r²SCAN run on tetragonal Co4Ga3Ge(001) surface [P4/mmm, #123] finished: specific surface energy = 1.44 J/m2
a learned potential (on structures that it relaxed and DFT didn't) run on monoclinic La2HgO4 [C2/m, #12], ion: Cu, by: interstitial, charge: 0, directions: 1 finished: MLIP-predicted migration energy of interstitial Cu along the most favorable pathway (charge state q = 0) = 1.63 eV
r²SCAN+rVV10 run on monoclinic FeIn24As7Te24 [Cm, #8] finished: net magnetization = 0.02 μB/atom
r²SCAN+rVV10 run on Rh7VSe36Cl24 [P1] finished: mass per unit volume = 4.19 g cm⁻³, E_hull (compound itself excluded from the hull) = 16 meV per atom, atomization energy per atom = 3.07 eV/atom
r²SCAN run on anti-ThCr2Si2-type Er2BiO2 (remark: 4f moments left out) finished: net magnetization = 0.00 μB/atom
r²SCAN+rVV10 run on monoclinic La4SI5 [C2/m, #12] finished: shear modulus of elasticity = 16 GPa, Young's modulus of elasticity = 41 GPa
RPBE run on orthorhombic W5Pt3(221) surface [Cmmm, #65] (remark: on (221), nearest to W) finished: activation barrier Ea for dissociating gaseous N2 on the surface, calculated with the RPBE functional = 0.03 eV
r²SCAN+rVV10 run on tetragonal RaAg2GeS4 [I-42m, #121] finished: formation enthalpy = -0.91 eV/atom
r²SCAN run on tetragonal In2TeS4 [P4_2/mcm, #132] finished: mass per unit volume = 4.03 g cm⁻³, E_hull (compound itself excluded from the hull) = 57 meV per atom, atomization energy per atom = 3.19 eV/atom
optB86b-vdW run on AsS2 [C2/m] finished: mean atomic volume = 21.3 Å³ per atom
HSE run on BaCu2ZnSe3 [P42/mmc] finished: calculated Eg^dir = 0.42 eV
the study of doping limits (r²SCAN+rVV10, against HSE06's band edges) run on chalcopyrite silver aluminum sulfide [I-42d, #122] finished: EC − EF at the n-type doping limit = 1.21 eV, VBM-referenced Fermi energy at the hole-doping limit = -0.01 eV, max(n-type doping limit below CBM, p-type doping limit above VBM) = 1.21 eV
r²SCAN run on tetragonal In2SnTe [I-42d, #122] finished: K0 = 36 GPa
r²SCAN+U run on Cu16Cd7GaO32 [I-4] finished: mass per unit volume = 6.76 g cm⁻³, E_hull (compound itself excluded from the hull) = 33 meV per atom, DOS at the Fermi level = 0.11 per eV per atom
the study of a defect (r²SCAN, against HSE06's band edges) run on Mg2Ge2As3P [C2], interstitial Te finished: E_form (mid-gap Fermi level, growth conditions favoring the defect) = 3.50 eV, ΔEf of the interstitial (EF at mid-gap, μ of the pure element) = 2.62 eV
r²SCAN+rVV10 run on Cu2MgSiTe3Se [Cm], (110) surface finished: specific surface energy = 0.53 J/m2
r²SCAN run on orthorhombic SrCd3O4 [Cmmm, #65] finished: mass per unit volume = 7.28 g cm⁻³, E_hull (compound itself excluded from the hull) = 22 meV per atom, atomization energy per atom = 3.70 eV/atom
the Hubbard-I limit (on PBEsol, with multiplets scaled as the lanthanides' are) run on Ni3Sn-type UPt3 finished: Hubbard-I f-ion valence = 4, energy cost of promoting an electron from the occupied bands into the f states within Hubbard-I = 1.1 eV
r²SCAN run on Zr26AuP27 [Fm-3m] finished: shear modulus of elasticity = 78 GPa, Young's modulus of elasticity = 197 GPa
r²SCAN+rVV10 run on tetragonal MgIn2Te4 (magnesium indium telluride) [I-4, #82] finished: mass per unit volume = 5.15 g cm⁻³, E_hull (compound itself excluded from the hull) = -11 meV per atom, atomization energy per atom = 3.05 eV/atom [experiment: MgIn2Te4 (β-Cu2HgI4 type, I-42m): density = 5.39 g/cm³]
r²SCAN+rVV10 run on Rh2NbGa [I4/mmm] finished: calculated E_gap = 0.00 eV
r²SCAN run on LaNi2Cu3 [P6/mmm] finished: mass per unit volume = 8.44 g cm⁻³, E_hull (compound itself excluded from the hull) = -3 meV per atom, atomization energy per atom = 4.35 eV/atom, DOS at the Fermi level = 0.33 per eV per atom
r²SCAN run on monoclinic Ti3CO [C2/c, #15] finished: surface energy γ of the lowest-energy face in its most stable termination = 1.83 J/m2, WF of the most easily formed facet in its most stable termination = 2.97 eV
r²SCAN run on orthorhombic Ti3CAs [Cmcm, #63] finished: mass per unit volume = 5.59 g cm⁻³, E_hull (compound itself excluded from the hull) = -44 meV per atom, atomization energy per atom = 5.94 eV/atom, DOS at the Fermi level = 0.46 per eV per atom